As measured, CrSi2 (C40, P6222) has a band gap of 0.35 eV (thermal gap, resistivity and Hall effect). HSEsol gives CrSi$_{2}$ (P4/mmm) (remark: not the ground state) a theoretical band gap of 0.0 eV.
DFT (LDA) predicts that C$_{6}$N$_{6}$O$_{3}$ (P2$_{1}$) (+2.25% biaxial strain in the (001) plane) has a theoretical band gap of 2.7 eV.
DFT-HSE06 predicts that Ag3SO4F (P-43m) (-3.6% biaxial strain in the (001) plane, other dimensions held) has a theoretical band gap of 2.6 eV.
OFR2 predicts that ordered HfAuAl$_{1.5}$Ga$_{0.5}$ (Fmmm) has a theoretical band gap of 0.0 eV.